First-principles data

Ba₃Cr₂SbO₉ (No. 40), 121Sb Mössbauer resonance by r2SCAN meta-GGA => isomer shift (IS) at the Sb site relative to InSb 8.61 mm/s, quadrupole coupling eQV_zz at the Sb site 0.57 mm/s, principal EFG component Vzz at the Sb site -1.31 ×10²¹ V/m², (Vxx − Vyy)/Vzz at the Sb site 0.80
Ag₂SbTe₂ (No. 2), 121Sb Mössbauer resonance by r2SCAN+rVV10 => isomer shift (IS) at the Sb site relative to InSb -3.86 mm/s, quadrupole coupling eQV_zz at the Sb site 10.32 mm/s, principal EFG component Vzz at the Sb site -23.5 ×10²¹ V/m², (Vxx − Vyy)/Vzz at the Sb site 0.50
Ba₆Bi₂SbP (No. 14), 121Sb Mössbauer resonance by r2SCAN+rVV10 => isomer shift (IS) at the Sb site relative to InSb 0.99 mm/s, quadrupole coupling eQV_zz at the Sb site -3.27 mm/s, principal EFG component Vzz at the Sb site 7.46 ×10²¹ V/m², (Vxx − Vyy)/Vzz at the Sb site 0.39
Sr₄BiSbO (No. 107), 121Sb Mössbauer resonance by r2SCAN+rVV10 => isomer shift (IS) at the Sb site relative to InSb 1.67 mm/s, quadrupole coupling eQV_zz at the Sb site 1.19 mm/s, principal EFG component Vzz at the Sb site -2.71 ×10²¹ V/m², (Vxx − Vyy)/Vzz at the Sb site 0.00
Ta₄C₂SbP (No. 187), 121Sb Mössbauer resonance by r2SCAN meta-GGA => isomer shift (IS) at the Sb site relative to InSb 1.04 mm/s, quadrupole coupling eQV_zz at the Sb site 4.79 mm/s, principal EFG component Vzz at the Sb site -10.9 ×10²¹ V/m², (Vxx − Vyy)/Vzz at the Sb site 0.00
Li₃LuSb₂ (No. 164), 121Sb Mössbauer resonance by r2SCAN meta-GGA => isomer shift (IS) at the Sb site relative to InSb 1.81 mm/s, quadrupole coupling eQV_zz at the Sb site 0.00 mm/s
Cs₃LuSb₂O₆ (No. 164), 121Sb Mössbauer resonance by r2SCAN meta-GGA => isomer shift (IS) at the Sb site relative to InSb 0.51 mm/s, quadrupole coupling eQV_zz at the Sb site 12.62 mm/s, principal EFG component Vzz at the Sb site -28.8 ×10²¹ V/m², (Vxx − Vyy)/Vzz at the Sb site 0.00
Au₂GeSb (No. 59), 121Sb Mössbauer resonance by r2SCAN meta-GGA => isomer shift (IS) at the Sb site relative to InSb -3.25 mm/s, quadrupole coupling eQV_zz at the Sb site -1.46 mm/s, principal EFG component Vzz at the Sb site 3.32 ×10²¹ V/m², (Vxx − Vyy)/Vzz at the Sb site 0.41
SnSb₄O₁₂ (No. 139), 121Sb Mössbauer resonance by r2SCAN meta-GGA => isomer shift (IS) at the Sb site relative to InSb 8.57 mm/s, quadrupole coupling eQV_zz at the Sb site 5.59 mm/s, principal EFG component Vzz at the Sb site -12.8 ×10²¹ V/m², (Vxx − Vyy)/Vzz at the Sb site 0.57
Ba5Sb2OS (P4/mmm), 121Sb Mössbauer spectrum by r2SCAN+rVV10 => isomer shift (IS) at the Sb site relative to InSb 1.31 mm/s, quadrupole coupling eQV_zz at the Sb site 0.10 mm/s, principal EFG component Vzz at the Sb site -0.23 ×10²¹ V/m², (Vxx − Vyy)/Vzz at the Sb site 0.00
MnPt5Sb (P4/mmm), 121Sb Mössbauer spectrum by r2SCAN meta-GGA => isomer shift (IS) at the Sb site relative to InSb 2.37 mm/s, quadrupole coupling eQV_zz at the Sb site 1.29 mm/s, principal EFG component Vzz at the Sb site -2.93 ×10²¹ V/m², (Vxx − Vyy)/Vzz at the Sb site 0.00
Ba2Sn8Sb (P-1), 121Sb Mössbauer spectrum by r2SCAN meta-GGA => isomer shift (IS) at the Sb site relative to InSb -2.24 mm/s, quadrupole coupling eQV_zz at the Sb site 11.88 mm/s, principal EFG component Vzz at the Sb site -27.1 ×10²¹ V/m², (Vxx − Vyy)/Vzz at the Sb site 0.29
Sr₃AcSb₂N (No. 71), 121Sb Mössbauer resonance by r2SCAN+rVV10 => isomer shift (IS) at the Sb site relative to InSb 1.50 mm/s, quadrupole coupling eQV_zz at the Sb site 2.49 mm/s, principal EFG component Vzz at the Sb site -5.68 ×10²¹ V/m², (Vxx − Vyy)/Vzz at the Sb site 0.22
Li4ScSbO6 (C2), 121Sb Mössbauer spectrum by r2SCAN meta-GGA => isomer shift (IS) at the Sb site relative to InSb 8.03 mm/s, quadrupole coupling eQV_zz at the Sb site 0.55 mm/s, principal EFG component Vzz at the Sb site -1.25 ×10²¹ V/m², (Vxx − Vyy)/Vzz at the Sb site 0.71
Cs₂RbInSb₂ (No. 72), 121Sb Mössbauer resonance by r2SCAN+rVV10 => isomer shift (IS) at the Sb site relative to InSb 0.39 mm/s, quadrupole coupling eQV_zz at the Sb site 11.54 mm/s, principal EFG component Vzz at the Sb site -26.3 ×10²¹ V/m², (Vxx − Vyy)/Vzz at the Sb site 0.17
RuSbTe (No. 31), 121Sb Mössbauer resonance by r2SCAN meta-GGA => isomer shift (IS) at the Sb site relative to InSb -0.31 mm/s, quadrupole coupling eQV_zz at the Sb site 12.71 mm/s, principal EFG component Vzz at the Sb site -29.0 ×10²¹ V/m², (Vxx − Vyy)/Vzz at the Sb site 0.77
SrCaZnSbAs (No. 36), 121Sb Mössbauer resonance by r2SCAN+rVV10 => isomer shift (IS) at the Sb site relative to InSb 1.28 mm/s, quadrupole coupling eQV_zz at the Sb site 8.41 mm/s, principal EFG component Vzz at the Sb site -19.2 ×10²¹ V/m², (Vxx − Vyy)/Vzz at the Sb site 0.73
PbSbO2At (Cmcm), 121Sb Mössbauer spectrum by r2SCAN meta-GGA => isomer shift (IS) at the Sb site relative to InSb -4.57 mm/s, quadrupole coupling eQV_zz at the Sb site 10.95 mm/s, principal EFG component Vzz at the Sb site -25.0 ×10²¹ V/m², (Vxx − Vyy)/Vzz at the Sb site 0.24
Au₄SiSb (No. 2), 121Sb Mössbauer resonance by r2SCAN meta-GGA => isomer shift (IS) at the Sb site relative to InSb -2.68 mm/s, quadrupole coupling eQV_zz at the Sb site -6.57 mm/s, principal EFG component Vzz at the Sb site 15.0 ×10²¹ V/m², (Vxx − Vyy)/Vzz at the Sb site 0.71
Ca₆RuSb₂ (No. 189), 121Sb Mössbauer resonance by r2SCAN+rVV10 => isomer shift (IS) at the Sb site relative to InSb 1.48 mm/s, quadrupole coupling eQV_zz at the Sb site 1.23 mm/s, principal EFG component Vzz at the Sb site -2.80 ×10²¹ V/m², (Vxx − Vyy)/Vzz at the Sb site 0.00
Ca5Ga2Sb (I4/mcm), 121Sb Mössbauer spectrum by r2SCAN meta-GGA => isomer shift (IS) at the Sb site relative to InSb 1.21 mm/s, quadrupole coupling eQV_zz at the Sb site 0.44 mm/s
Pt₃Sb (No. 139), 121Sb Mössbauer resonance by r2SCAN meta-GGA => isomer shift (IS) at the Sb site relative to InSb 0.15 mm/s, quadrupole coupling eQV_zz at the Sb site -1.75 mm/s, principal EFG component Vzz at the Sb site 3.99 ×10²¹ V/m², (Vxx − Vyy)/Vzz at the Sb site 0.00
CsBaSbSe4 (P21/m), 121Sb Mössbauer spectrum by r2SCAN+rVV10 => isomer shift (IS) at the Sb site relative to InSb 1.87 mm/s, quadrupole coupling eQV_zz at the Sb site -1.22 mm/s, principal EFG component Vzz at the Sb site 2.77 ×10²¹ V/m², (Vxx − Vyy)/Vzz at the Sb site 0.42
Zr₂Sb (No. 139), 121Sb Mössbauer resonance by r2SCAN meta-GGA => isomer shift (IS) at the Sb site relative to InSb 2.41 mm/s, quadrupole coupling eQV_zz at the Sb site 0.82 mm/s, principal EFG component Vzz at the Sb site -1.86 ×10²¹ V/m², (Vxx − Vyy)/Vzz at the Sb site 0.00